DFT results

Calculations on V_O near the SiO2/4H-SiC(1-100) interface (interface 1, depth 0.4 Å into a-SiO2, 2 silicon neighbors) with HSE06 (remark: one site in one model) yield a net spin moment, q = +2 of 0.00 Bohr magnetons and a d_min(Si–Si) across the vacancy, q = +2 of 4.15 Å.
With HSE06, we obtain for a missing O atom near the interface of noncrystalline SiO2 with the β-Ga2O3(010) surface (0.8 Å into the β-Ga2O3 from interface 1, at a site bonded to 2 Ga + 1 Si) (remark: one site in one model) a net spin moment, q = +2 of 0.00 Bohr magnetons and a shortest Si–Ga separation across the vacancy, charge state +2 of 3.11 Å.
With HSE06, we obtain for interstitial oxygen near the 4H-SiC(0001)/Al2O3 interface (5.0 Å deep on the 4H-SiC side of interface 2, C-face 4H-SiC(000-1)/Al2O3, 1 C + 2 Si bonds at q = +2, 3 Si bonds at q = -2) (remark: one site in one model) a net spin moment, q = 0 of 0.00 Bohr magnetons, a shortest bond length of the O atom, to C, charge state 0 of 1.396 Å and an IAO partial charge on O (charge state 0) of -0.67 e.
Calculations on a silicon vacancy near the interface between SiO2 and Si0.75Ge0.25(110) strained to the Si lattice (d_int = 6.7 Å in Si0.75Ge0.25 (interface #1), 1NN shell: 2 Ge, 2 Si) with HSE06 (remark: one site in one model) yield a net spin moment, q = 0 of 0.00 Bohr magnetons and a shortest Si–Ge separation across the vacancy, charge state 0 of 2.92 Å.
Calculations on a regular As-As bond with added NH near the interface of Al2O3 on As-terminated In0.5Ga0.5As(001) (depth 1.2 Å in the In0.5Ga0.5As, upper As-terminated (001) face against Al2O3, interface 1) with HSE06 (remark: one site in one model) yield a net spin moment, q = 0 of 0.00 Bohr magnetons.
With HSE06, we obtain for interstitial Na near the Si4O5N2/Si(001) interface (1.4 Å into the amorphous Si4O5N2 from interface 2, bonded to 6 O at charge +1) (remark: one site in one model) a net spin moment, q = +1 of 0.00 Bohr magnetons, a shortest bond length of the Na atom, to O, charge state +1 of 2.259 Å and an IAO partial charge on Na (charge state +1) of 0.82 e.
Calculations on one P atom on free-standing monolayer H-phase MoS2 with the closest cross-face pair of S vacancies (permeation TS) with rev-vdW-DF2 on r2SCAN+rVV10 geometries (remark: bonds of the sheet break open) yield a total spin magnetic moment of 1 Bohr magnetons.
With r²SCAN, we obtain for Ga_i in Si-rich a-SiN:H with 13 at.% H (charge state +3, averaged over the lowest-energy site in each cell) (remark: the glass is a bond-switching model; charge or spin leaves the guest in some cells) a total magnetic moment of 0.0 Bohr magnetons.